Computed values

At the LDA on r2SCAN+rVV10 geometries level, a substrate-free GeO2 film (tetragonal rutile, P42/mnm) with (101) orientation and 6 layers of cations (6 adsorbed H2O per face in a 2×1 cell (46 Å²)) (remark: not checked against measurements) shows an energy with respect to bulk rutile (P42/mnm) and gas-phase H2O at 0 K of -392.3 meV per cation.